Calculated properties

| Crystal | Space group | System | Theory | Remark | Result |
|---|---|---|---|---|---|
| the gas-phase oxidative addition IrCl(CO)3 + HI → IrHClI(CO)3 | - | - | ωB97M-V//ωB97X-D3(BJ) | this method missed its lab check on activation energies | activation enthalpy ΔH‡ at 298 K for the singlet pathway from isolated reactants 28.6 kJ mol⁻¹ |
| α-Al2O3 | R-3c | Ca on Al's site next to Zr on Al's site, in its lowest form at each charge | DD-r2SCAN | not checked against measurements | relaxation volume ΔV$_{rel}$ of the 0 charge state 22.6 Å3; dE_f/dε for biaxial strain in the (001) plane, tension positive, q = 0 -744 meV/%; dE_f/dε (uniaxial stress ∥ [100], tensile ε > 0, q = 0) -262 meV/% |
| reaction MoCp(CO)2(NO)* + O* → Mo(cyclo[CCHCHCHCH])(CO)2(NO)* + OH* on Mo(110) precovered with 4.6 O per nm² | - | in-plane cell area 1.75 nm² | rev-vdW-DF2 | this method missed its lab check on clean surfaces' barriers; the barrier may be too high, as the path starts above the reactants' lowest state; the clean surface's cell may differ in width | change in apparent activation energy relative to the clean surface, both measured from the gas phase 0.65 eV |
| surface reaction Ru(cyclo[CCHCHCHCHCH])(chd)(ads) → Ru(chd)(ads) + cyclo[CCHCHCHCHCH](ads) on Ru(10-15) | - | chd: 1,3-cyclohexadiene | harmonic transition-state theory on optB88-vdW//rev-vdW-DF2 | the same calculation in rev-vdW-DF2 missed its lab check on barriers; an adsorbate's ring lies on the surface, and has nearly left its metal | log10 k$_{fwd}$ (s⁻¹) at 200 °C -1.3; log10 k$_{fwd}$ (s⁻¹) at 300 °C 1.2; log10 k$_{fwd}$ (s⁻¹) at 400 °C 2.9 |
| amorphous indium gallium zinc oxide with an atomic ratio of In:Ga:Zn = 1:4:1 | - | Ga atom (bonded to 4 O at 1.82 to 1.85 Å) (the lower in coupling of 2 such), defect-free, melt-quenched sample 4 | HSE06 on r2SCAN geometries | such values missed their lab check; a learned potential made the glass | ⁷¹Ga quadrupolar coupling constant C_Q -12.2 MHz |
| MgAl2O4 spinel | Fd-3m | interstitial Ta, in the growth that favours it most, with chemical potentials relative to the elements of 0 eV for Ta | r2SCAN with HSE06 band edges | a lower state may be missing; an unsure finite-size correction; not checked against measurements | formation energy at the VBM for charge state +5 -10.95 eV; formation energy at the VBM for charge state +4 -8.26 eV; formation energy at the VBM for charge state +3 -4.62 eV; formation energy at the VBM for charge state -3 33.80 eV; formation energy with the Fermi level at midgap 6.10 eV |
| gaseous CaO | - | name: calcium monoxide | binary-encounter-Bethe (BEB) theory on G0W0 levels//ωB97X-D3(BJ) | not checked against measurements | Maxwell-averaged electron ionisation rate coefficient ⟨σv⟩ at T$_e$ = 2 eV 2.7e-15 m³/s; Maxwell-averaged electron ionisation rate coefficient ⟨σv⟩ at T$_e$ = 3 eV 1.1e-14 m³/s; Maxwell-averaged electron ionisation rate coefficient ⟨σv⟩ at T$_e$ = 5 eV 3.6e-14 m³/s; Maxwell-averaged electron ionisation rate coefficient ⟨σv⟩ at T$_e$ = 10 eV 1.1e-13 m³/s |
| a-InGaO (In:Ga = 1:2) | - | O atom (bonded to 1 In and 2 Ga; 3.46 Å from the defect) at an O vacancy holding one H (charge -1; as H on metal; the missing O was bonded to 3 Ga; nearest metals Ga at 1.9 Å, Ga at 2.1 Å, Ga at 2.4 Å, Ga at 2.7 Å and Ga at 3.4 Å) | DFT (r2SCAN) | such values missed their lab check; a learned potential made the glass; it may ionize in a larger cell; metals trap two of the electrons, and in HSE06 such forms are almost never as stable as charge +1; the sign means little, as η is near 1 | ¹⁷O quadrupolar coupling constant C_Q 5.04 MHz; quadrupolar asymmetry parameter η$_Q$ 0.98 |
| H/Si(100)-(2×1) at 1 ML coverage (one H on each dimerized Si) | - | band of the Si-H stretch of SiH bonded to three Si (3 modes per cell) at the reacting site before the step Si-H* + CoCp2 → Si-C5H5* + CoH(C5H5), in-plane cell area of 1.2 nm² | DFT (PBEsol) | - | intensity-weighted ⟨ν̃_harm⟩ 2096 cm^-1 |
| HfZrO$_4$ | Pc, #7 | nitrogen at the oxygen position paired with scandium at the hafnium position (N$_{\mathrm{O}}$–Sc$_{\mathrm{Hf}}$), ferroelectric orthorhombic phase with alternating (001) planes of Hf and Zr, q = 0, at the O site neighboring 2 Hf at 2.04–2.13 Å and 1 Zr at 2.17 Å | DFT (r2SCAN) | - | net Bader charge of one oxygen atom located 4.0 Å from the centre of the defect -1.32 e; net Bader charge of one oxygen atom located 4.2 Å from the centre of the defect -1.35 e; net Bader charge of one oxygen atom located 4.8 Å from the centre of the defect -1.34 e |
| interstitial Ga in amorphous ZrO$_2$ | - | net charge +3, mean of per-cell minimum-energy sites | DFT (r2SCAN) | this method missed its lab check; a learned potential made the glass | separation of the gallium atom from its closest neighbor 1.85 Å |
| monoclinic HfO$_2$ | - | sulfur at the oxygen position paired with tantalum at the hafnium position (S$_{\mathrm{O}}$–Ta$_{\mathrm{Hf}}$), charge -1, spin 1, on the O site with 3 Hf at a mean 2.08 Å, about C1 symmetry, nucleus: S with 1 Ta at 2.33 Å, 3 Hf at 2.37 to 3.07 Å and 1 O at 2.68 Å, part of the defect, 2.33 Å from the atom with the most spin | hybrid DFT (HSE06) | the isotropic part lacks core polarization | isotropic ³³S hyperfine constant -6.86 MHz; ³³S axial hyperfine coupling constant b (where A∥ = a + 2b) -0.62 MHz |